First-principles data

Within r²SCAN, Zr2Se3S (P2_1) (remark: doubtful) is found to have a hole mass (harmonic mean over directions) of 0.470 m_e.